Crystal; System; Functional; Result
product-complex minimum on the gas-phase potential energy surface for the protolysis HfCl₃F + HCl → HfCl₄ + HF; singlet; ωB97X-D3(BJ); "H-F bond distance (bond that forms during the reaction) 0.95 Å; Mayer bond index of the H-F bond that the reaction creates 0.89"
the reactant complex of the gas-phase protolysis Ru(OH)2F3 + H2O → Ru(OH)3F2 + HF; doublet; ωB97X-D3(BJ); "H-F bond distance (bond that forms during the reaction) 1.80 Å; Mayer bond index of the H-F bond that the reaction creates 0.06"
proton-transfer transition state of the gas-phase ligand exchange HfF₄ + CH₃CH(CH₃)OH → Hf(CH₃CH(CH₃)O)F₃ + HF; singlet path; ωB97X-D3(BJ); "length of the developing hydrogen–fluorine bond 1.04 Å; MBO(H···F) for the bond being formed 0.68"
gas-phase intermediate on the protolysis route from Pt(CH₃O)F₅ + CH₃OH to Pt(CH₃O)₂F₄ + HF; triplet, whose only reacting bonds are the old Pt-F and the new H-F; ωB97X-D3(BJ); "H-F bond distance (bond that forms during the reaction) 0.99 Å; Mayer bond index of the H-F bond that the reaction creates 0.79"
proton-transfer transition state of the gas-phase ligand exchange RuF₅ + (CH₃)₂NNH₂ → Ru(CH₃N(CH₃)NH)F₄ + HF; doublet path; ωB97X-D3(BJ); "length of the developing hydrogen–fluorine bond 1.29 Å; MBO(H···F) for the bond being formed 0.35"